First-principles data

Within MS0, Zr$_3$AlN [Cmcm, No. 63] (-1.5% uniaxial strain along [001]) is found to have a density of electronic states g(E) within roughly 0.2 eV on either side of the Fermi level of 0.544 states/eV per atom.